According to PBEsol, a (10-10) surface slab of Sn2AuCo3 (approximately 11 Å thick, indexed in the ordered unit cell, with In on the outermost Sn sites) has a net spin moment of 0.39 Bohr magnetons per atom.
At the r2SCAN level, MoTa4(100) (I4/m) (14.6 Å thin film) shows a mean NN distance of 2.728 Å, a slab thickness between the outermost nuclei of 13.52 Å and a separation of the closest pair of atoms of 2.687 Å.
According to HSE06, an indium-on-tin substitution (site 1 of 5) in ordered Sn0.3125Ge0.6875 (Cm) (1/15 substitution) has a near-Fermi-level density of states (DOS, window half-width ≈ 0.4 eV) of 0.059 states/eV per atom.
At the PET-OMat-S (machine-learned potential) level, PdAu4Ag3 (I4/mmm) shows a K0 of 117 GPa.
According to PET-OMAD-S (machine-learned potential), a neutral S vacancy in Cd2Zn3STe4 (Cm) (40-atom cell, from the pure elements) has a ΔEf of 2.35 eV.
At the LDA level, an oxygen-on-nitrogen substitution (site 2 of 4) in Ga7N4P3 (Cm) (1/12 substitution) shows a calculated electronic gap between occupied and empty levels of 0.000 eV.
According to evGW0@r²SCAN, AlYCO (P63mc) has a calculated widest band gap in the vicinity of the Fermi level of 2.490 eV and a calculated electronic gap between occupied and empty levels of 2.490 eV.
At the HSE06 level, Al10Ag5Cd (Cm) (long dopant–dopant distance) (remark: doubtful: it includes the strain energy of another functional's geometry) shows a pair interaction energy E_int (negative values indicate attraction) of -0.178 eV.